{"formula": "layered hexagonal (held flat) GaN with Y on 33.3% of the cation sites", "case": "clamped to the wurtzite phase's (0001) plane at -2% biaxial strain, one quasi-random Ga32Y16N48 cell", "xc": "r2SCAN+rVV10", "mean Bader charge of Ga [e]": 1.59, "mean Bader charge of Y [e]": 1.99, "mean Bader charge of N [e]": -1.73}
{"formula": "polar orthorhombic (Pca21) HfO2 with Ba on 9.38% of the cation sites and compensating vacancies on 4.69% of the O sites", "case": "no applied stress, one SQS realization with cell contents Hf29Ba3O61", "xc": "DFT-HSE06", "remark": "not checked against measurements; a more distorted form of the stress-free polar phase is lower", "Hill bulk modulus [GPa]": 150, "Hill shear modulus [GPa]": 86}
{"formula": "gas-phase dissociative electron attachment e⁻ + SnMeCl → SnCl + CH3⁻", "xc": "B2GP-PLYP-D3(BJ)//ωB97X-D3(BJ)", "remark": "not checked against measurements", "thermochemical threshold energy at 0 K [eV]": 2.37}
{"formula": "β-silicon nitride", "case": "Pt_i center, atoms exchanged with reservoirs of the pure elements", "xc": "rev-vdW-DF2 with HSE06 band edges", "remark": "a lower state may be missing; not checked against measurements", "formation energy with Fermi level in mid gap [eV]": 4.12, "most stable charge with Fermi level in mid gap [e]": 0.00}
{"formula": "P21/c Hf0.5Zr0.5O2 co-doped with 6.25% Al and 3.12% Ce on the cation sublattice, charge-compensated by vacancies on 1.56% of O sites", "case": "no applied stress, one SQS realization with cell contents Zr15Hf14Al2CeO63", "xc": "DFT-HSE06", "remark": "not checked against measurements", "mean optical permittivity": 4.36}
{"formula": "BH2F* → BH2* + F* on Ru(0001)", "xc": "harmonic transition-state theory on rev-vdW-DF2", "remark": "this method missed its lab check on barriers; a bond is so stretched that an adsorbate may be little more than its pieces", "log10 of the forward rate constant in s⁻¹ (200 °C)": -2.4, "log10 of the forward rate constant in s⁻¹ (300 °C)": 0.2, "log10 of the forward rate constant in s⁻¹ (400 °C)": 2.0}
{"formula": "amorphous TiO2 with 4.1 OH per nm²", "case": "reaction O-H* + SiMe2(NMe2)2 → O-SiMe2(NMe2)* + HNMe2 (SiMe2(NMe2)2 = bis(dimethylamino)dimethylsilane), 1.46 nm² cell", "xc": "r2SCAN+rVV10", "remark": "one patch of a glass that a learned potential made; the saddle may be that of another motion", "H-N distance at the transition state (a bond that the reaction forms) [Å]": 1.02, "Si-O distance at the transition state (a bond that the reaction forms) [Å]": 3.04, "O-H distance at the transition state (a bond that the reaction breaks) [Å]": 2.19, "Si-N distance at the transition state (a bond that the reaction breaks) [Å]": 1.95, "lower bound on the transition state's imaginary frequency [cm-1]": 35, "zero-point correction to the transition-state energy (relative to the separated reactants) [eV]": 0.25}
{"formula": "the reaction H2* → 2 H* on Si-terminated tetragonal MoSi2(112) precovered with 12.1 Si per nm²", "case": "1.24 nm² cell", "xc": "harmonic transition-state theory on r2SCAN+rVV10//rev-vdW-DF2", "remark": "the same calculation in rev-vdW-DF2 missed its lab check on clean surfaces' barriers; the surface itself rearranges; the layer rearranges into a lower form than its reference", "log10 of the forward rate constant in s⁻¹ (200 °C)": 5.5, "log10 of the forward rate constant in s⁻¹ (300 °C)": 6.2, "log10 of the forward rate constant in s⁻¹ (400 °C)": 6.7, "log10 of the backward rate constant in s⁻¹ (300 °C, per site at unit coverages)": -4.2, "log10 of the reaction probability per collision from the gas (300 °C)": -5.3}
{"formula": "Y3Cu4Si4 (yttrium copper silicide)", "sg": "Immm", "case": "r²SCAN geometry, a < b < c setting", "xc": "LAK", "ballistic conductance per area (across the (111) plane) [×10¹⁵ S/m²]": 0.291}
{"formula": "a-SiO2 with a surface OH coverage of 4.1 per nm²", "case": "WCl5 adsorbed on a full inhibitor layer of (dimethylamino)trimethylsilane (bound by SiMe3(NMe2) + H* → SiC3H9* + C2H7N; 2.8 per nm²), 1.45 nm² surface unit cell, gas-phase pressure of 10 Pa", "xc": "transition-state theory on r2SCAN+rVV10", "remark": "not checked against measurements; one patch of a glass that a learned potential made; the slab has a lower form; with estimated vibrations", "log10 of the equilibrium fractional coverage by the intact molecule, ignoring reactions (400 °C)": -9.5}
{"formula": "the reaction Ru(Me-amd)(CO)2* → Ru(Me-amd)(CO)* + CO* on Al-terminated RuAl(100)", "case": "Me-amd: N,N'-dimethylacetamidinate", "xc": "rev-vdW-DF2", "remark": "this method puts whole depositions too far uphill", "reaction energy (each species adsorbed separately) [eV]": 0.71}
{"formula": "single N-for-O substitution in an amorphous oxide with cation composition In:Ga:Zn = 3:2:1", "case": "O position with first-shell In at 2.08, 2.13, 2.27 Å in the undefected host, E_F at the CB minimum, (1/2)N2 and (1/2)O2 as energy references", "xc": "DD-PBE0", "remark": "a learned potential made the glass; not checked against measurements, and a related check on crystals missed; a single hole may be bound too weakly; one site in one model", "formation energy (charge 0) [eV]": 4.58}
{"formula": "gaseous tetrakis(ethylmethylamido)zirconium (Zr(NEtMe)4)", "case": "Zr atom (bonded to 4 N), free gas-phase molecule", "xc": "PBEsol ΔSCF on r2SCAN+rVV10 geometries", "remark": "its lab check passed, but lacked some of these elements; its calibration, in a metal, may not carry over; less sure for a transition metal in a compound", "core-level Zr 3d5/2 binding energy (from the vacuum level, calibrated to one measured line) [eV]": 184.87}
{"formula": "W-substitutional In in freestanding ML 2H-WSe2", "xc": "rev-vdW-DF2", "remark": "such values missed their lab check", "transition level above valence band (-1/-2) [eV]": 1.77, "transition level below conduction band (-1/-2) [eV]": -0.17, "transition level relative to the vacuum level (-1/-2) [eV]": -3.54}
{"formula": "bare W(110)", "case": "reaction HfCl4 → HfCl3* + Cl* at a full inhibitor layer of hexafluoroacetylacetone (enol) (bound by Hhfac → C5HO2F6* + ½ H2; 2.0 per nm²), less one molecule per cell,, 1.48 nm² cell, gas at 10 Pa", "xc": "transition-state theory on rev-vdW-DF2//r2SCAN+rVV10", "remark": "not checked against measurements; the product can fall back, so it assumes a further step that takes 1 s; with estimated vibrations", "log10 of the net rate per site in s⁻¹, ignoring competing reactions (150 °C)": 3.1, "log10 of the net rate per site in s⁻¹, ignoring competing reactions (250 °C)": 2.6, "log10 of the net rate per site in s⁻¹, ignoring competing reactions (350 °C)": 2.3}
{"formula": "a-InGaZnO (In:Ga:Zn = 5:1:6)", "case": "O atom (neighbours Zn at 1.95 Å (which has 4 O), Zn at 1.98 Å (4 O), Zn at 1.99 Å (3 O), Zn at 2.00 Å (4 O); 2.34 Å from the defect) at an O vacancy (charge 0; the missing O was bonded to 1 In and 3 Zn; nearest metals In at 1.5 Å, Zn at 1.8 Å, Zn at 1.9 Å, Zn at 2.6 Å and Zn at 3.0 Å)", "xc": "r2SCAN ΔSCF", "remark": "not checked against measurements; a learned potential made the glass", "core-level O 1s binding-energy shift (relative to its element's mean in the defect-free film) [eV]": 0.38}
{"formula": "amorphous In-Zn oxide (In:Zn = 2:1)", "case": "Zn atom (bonded to 4 O at 1.95 to 2.05 Å) (the lower in coupling of 2 such), defect-free, quenched sample 1", "xc": "HSE06 on r2SCAN geometries", "remark": "such values missed their lab check; a learned potential made the glass", "quadrupole coupling C_Q of ⁶⁷Zn [MHz]": 17.4}
{"formula": "intermediate of the gas-phase ligand exchange Ir(Me-amd)(CO)2 + BH3 → IrH(CO)2 + BH2N(C(CH3)(NCH3))(CH3)", "case": "singlet, with both the old and the new bonds; Me-amd: N,N'-dimethylacetamidinate", "xc": "PBE0-D3(BJ)//ωB97X-D3(BJ)", "remark": "not checked against measurements", "enthalpy at 298 K relative to the separated reactants [kJ/mol]": -243.6}
{"formula": "wurtzite ZnO with Ca on 8.33% of the cation sites", "case": "(0001) film at +3% biaxial strain, one quasi-random Zn44Ca4O48 cell", "xc": "DFT-PBEsol", "remark": "the same calculation in r2SCAN+rVV10 missed its lab check", "optical permittivity perpendicular to c": 4.94, "optical permittivity along c": 4.94}
{"formula": "clean (100) surface of silicon with p(2×2) ordering of buckled dimers", "case": "O atom (in Cl2OW; bonded to W, and to Si of the surface) of reacted WOCl4 (split into Cl2OW (on Si) and 2 × Cl (on Si)), surface coverage 0.85 nm⁻²", "xc": "r2SCAN ΔSCF on r2SCAN+rVV10 geometries", "remark": "not checked against measurements; other products may be lower; less sure, as electrons probably drifted into a level that the hole pulls down", "core-level O 1s binding-energy shift (relative to O bonded to W in gaseous WOCl4) [eV]": -2.19, "final-state (screening) part of the O 1s shift (relative to O bonded to W in gaseous WOCl4) [eV]": -1.71}
{"formula": "Σ5 (210)[001] symmetric tilt coincidence-site-lattice boundary in CsCl-type NiAl with Zr occupying the Ni site", "case": "most stable solute configuration, Γ = 1/0.73 atoms/nm²", "xc": "DFT-r2SCAN", "remark": "a lower, rearranged form isn't counted", "shortest Zr-Ni distance from the solute [Å]": 2.47, "shortest Zr-Al distance from the solute [Å]": 2.67, "Voronoi volume of the Zr solute [Å³]": 14.5}
{"formula": "Br⁻ + TaClBr2⁺ ion-pair channel of gas-phase TaClBr3 under electron impact", "xc": "ωB97M-V//ωB97X-D3(BJ)", "remark": "not checked against measurements", "thermochemical threshold energy at 0 K [eV]": 7.87}
{"formula": "V_O defect in the interface region of Al2O3 on GaN(0001)", "case": "depth 1.7 Å in a-Al2O3 from interface 2 with the N face (000-1) of GaN, site with 3 Al neighbours", "xc": "DFT-r2SCAN", "remark": "one site in one model; the defect moves or rebonds away from this site; a lower structure may be missing; the same calculation in HSE06 missed its lab check", "effective correlation energy U (charge +1) [eV]": -0.78}
{"formula": "substitutional rhodium on an tungsten site in a-W64B20N16", "case": "sample mean, one value per site", "xc": "RPBE on r2SCAN geometries", "remark": "not checked against measurements; a learned potential made the glass", "substitution energy (against bulk Rh and bulk W) [eV]": -0.22}